According to DFT (PBE), Al2CS [P3m1] (remark: doubtful) has a hole effective mass (harmonic mean over directions) of 0.531 m_0.